Calculated properties

Calculations on AuNaO2 in Cmcm (+3% axial strain in the [010] direction) with r2SCAN (remark: doubtful) yield a hole conductivity effective mass (directional harmonic mean) of 2.112 m0. Calculations on ordered Cd0.5Zn0.5Te in R3m (-3% biaxial strain parallel to (0001), zero out-of-plane strain) with PET-OMat-S (machine-learned potential) yield a strain energy Es of 17.37 meV per atom and an average in-plane stress (tensile positive) of -3.019 GPa. Calculations on H4I2NiO2 in Pmna (under 2.5 GPa) with PBEsol+DMFT yield a largest long-lived d-shell local moment in the paramagnetic state of 1.852 μ_B and a maximum instantaneous local moment of a d shell of 1.894 μ_B. Calculations on CaF2-type FeSi2 (+1.5% biaxial strain parallel to (111), zero out-of-plane strain) with vdW-DF-cx yield a D(E) averaged from about 0.2 eV below to about 0.2 eV above EF of 0.900 states/eV per atom, a Fermi-surface average of vF of 3.940 10⁵ m/s, a strain energy Es of 6.048 meV per atom and an average in-plane stress (tensile positive) of 4.744 GPa. With vdW-DF-C09, we obtain for SSeSnZn in P63mc (remark: doubtful) a hole conductivity effective mass (directional harmonic mean) of 0.495 m0. Calculations on AuRuTi4 in P4/mmm (in the Zr4RuAu lattice) with r2SCAN yield a D(E) averaged from about 0.2 eV below to about 0.2 eV above EF of 0.716 states/eV per atom. Calculations on Ca2CrO6Sb in C2/m (parallel spins) with optPBE-vdW yield a calculated electronic band gap of 0.79 eV. With MACE-MPA-0 (machine-learned potential), we obtain for C4HfPZr7 in R3m a bulk modulus of 113 GPa. With HISS, we obtain for rutile O2Sn a calculated electronic band gap of 4.39 eV. Experimentally, it has a band gap of 3.6 eV (tetragonal). Calculations on AuLuTe2 in R-3m with PBEsol yield a D(E) averaged from about 0.2 eV below to about 0.2 eV above EF of 0.121 states/eV per atom. With PET-MAD-S 1.6 (machine-learned potential), we obtain for F8InNa5 in R-3m (starting from the C2/m structure) an E_form of -2.93 eV per atom. Calculations on BeSnPSb in Cc with LDA (remark: doubtful: the gap is so narrow that the bands may be crossed or inverted) yield a calculated direct band gap of 0.293 eV. With HSE06, we obtain for Ba4BiO6 in R-3c ((10-10)-plane biaxial strain: -2.4%) a calculated electronic band gap of 0.00 eV. With PET-OMat-S (machine-learned potential), we obtain for Al6CoCu3Ni2 in Pm a lowest zone-center optical phonon frequency (negative if imaginary) of 65.24 cm⁻¹. Calculations on CuMnRbTe2 in I-4m2 with WC yield a magnetization M of 0.99 μ_B/atom. Calculations on ordered Hf0.75Ti0.25O2 in Pmmm (under 1.5 GPa) with PBEsol yield a V/N of 10.2 Å3/atom.